r2SCAN + harmonic transition-state theory gives one oxygen atom introduced into the amorphous Ru70Ta30 structure (average over simulation cells, without tunneling correction) (remark: not checked against measurements; the glass itself settled at a site, which makes this unsure; a most stable site has a host atom moved to another place, and a lower one may have been missed; for H in metallic glasses such barriers are mostly above the measured ones; a learned potential made the glass; may be off by several orders of magnitude) a log10 of the diffusivity in m²/s (25 °C) of -41.1, a log10 of the diffusivity in m²/s (100 °C) of -34.2 and a log10 of the diffusivity in m²/s (400 °C) of -22.0.
HSE06 ΔSCF on r2SCAN+rVV10 geometries predicts that a surface Si atom (bonded to Si and 2 Ge, and to Ga of the adsorbate; level with the adsorbate-free surface's top heavy atom) beside the adsorbed product of the step Si-H* + GaMe3 → Si-GaMe2* + CH4 on H-terminated Si0.5Ge0.5(100)-(2×1) (one H per dimer atom) (adsorbed at an areal density of 0.82/nm²) (remark: its lab check passed, but had no case like this; one random arrangement of the alloy; the product may have lower forms) has a core-level Si 2p3/2 binding energy (from the vacuum level of the adsorbate-free surface, calibrated to one measured line) of 103.82 eV and a core-level Si 2p3/2 binding-energy shift (relative to the substrate's own line) of -0.18 eV.
rev-vdW-DF2 predicts that CH2CCHC adsorbed on Ir(111) precovered with 3.9 N per nm² (1.03 nm² cell) has a shortest bond from adsorbate C to surface Ir of 1.99 Å, a longest C-C bond length within the adsorbate of 1.47 Å and a longest C-H bond length within the adsorbate of 1.10 Å.
r2SCAN+rVV10 predicts that an adsorbed Re4 cluster on the basal plane of monolayer 1T-PtSe2 (energetically preferred flat adsorption geometry) has a shortest Re-Re distance within the cluster of 2.30 Å, a shortest distance to a surface Se atom of 2.44 Å, a net Bader charge on the cluster of 0.86 e, a net Hirshfeld spin moment on the cluster of 2.7 μB and an adhesion energy against the free cluster frozen in this shape (positive if bound) of 4.95 eV.
HSE06 gives a Si monovacancy near the interface between Si4O5N2 and Si(001) (1.0 Å on the silicon side of interface no. 1) (remark: one site in one model; one charge is only metastable; its rebonding leaves an atom further out short of a bond; this method missed its lab check) a transition level above valence band of Si (+2/+1) of -0.19 eV.
rev-vdW-DF2 gives an ordered monolayer of the thiol C10H5F17S (R-SH → RS* + H*, R = 1H,1H,2H,2H-perfluorodecyl, H* on a surface anion) on bare β-Ga2O3(010) (1.46 molecules per nm², 1 per cell) (remark: this kind of calculation missed its lab check) a monolayer thickness (from the uncoated surface's top atom to the molecules', not counting H) of 7.4 Å.
rev-vdW-DF2 gives subsurface N interstitial in Si-terminated C49-TiSi2(021) (axes a < c < b, the most weakly bound atom of an adsorbed layer of 4.9 N atoms/nm² (4 per cell), with the others left on the surface, most stable site up to 2.37 Å deep) (remark: the real surface would probably be partly covered by its own adatoms) a height of N above the clean surface's top atoms of -0.44 Å, a distance from N to the nearest Si of 1.81 Å, a distance from N to the nearest Ti of 2.06 Å, a distance from N to the nearest other N of the layer of 2.67 Å and a Bader charge of N of -1.91 e.
RPBE ΔSCF on r2SCAN+rVV10 geometries predicts that a C atom (in C2H6Al; bonded to 3 H and Al) of the adsorbed product of the step AlMe3 → AlMe2* + Me* on bare Pd(111) surface (adsorbed at an areal density of 0.95/nm²) (remark: not checked against measurements; the product may have lower forms) has a core-level C 1s binding-energy shift (relative to C bonded to 3 H and Al in gaseous AlMe3, after adding the adsorbate-free surface's work function) of -0.99 eV.
transition-state theory on r2SCAN+rVV10 gives a single Ti adatom at a B step (with a triangular microfacet) of Al(111) (remark: this method missed its lab check on barriers; the adatom is metastable, as it's lower once it enters or rearranges the surface; functionals disagree on its spin; the prefactor is assumed, and may be tenfold off) a rate per path of hopping along the step's foot (25 °C) of 2.2e+08 s⁻¹, a rate per path of hopping along the step's foot (100 °C) of 1.5e+09 s⁻¹, a rate per path of hopping along the step's foot (250 °C) of 1.3e+10 s⁻¹ and a rate per path of hopping along the step's foot (400 °C) of 4.3e+10 s⁻¹.
PBEsol predicts that F/Mo(100) (single adatom) (remark: the same calculation in r2SCAN+rVV10 missed its lab check on barriers; a lower route may have been missed) has a hopping diffusion barrier in the easiest direction of 0.209 eV.
LC-ωPBE-D3(BJ)/SMD//B3LYP-D4 gives NH3-mediated Si–N bond hydrolysis in Si(CH3)(NH2)2–NHSiH3 (SiCN cluster model) in water (explicit solvation by 3 further H2O, 1 mol dm⁻³ etchant, by an associative mechanism) (remark: this method missed its lab check) a Gibbs energy of the reactant complex relative to the separated reactants (25 °C) of 16.6 kJ/mol, a Gibbs energy of the first intermediate relative to the separated reactants (adduct, 25 °C) of 77.0 kJ/mol, a Gibbs energy of the second intermediate relative to the separated reactants (adduct, 25 °C) of 6.8 kJ/mol, a Gibbs energy of the third intermediate relative to the separated reactants (adduct, 25 °C) of 44.2 kJ/mol, a Gibbs energy of the fourth intermediate relative to the separated reactants (adduct, 25 °C) of 24.7 kJ/mol and a Gibbs energy of the product complex relative to the separated reactants (25 °C) of -25.6 kJ/mol.
HSE06 gives an O vacancy with added NH near the interface of amorphous HfO2 on amorphous Al2O3 (0.1 angstroms inside the Al2O3 (amorphous) from interface 1) (remark: one site in one model) a net spin moment (charge state +1) of 1 μB and a largest Hirshfeld spin of one atom, on N (charge state +1) of 0.77 μB.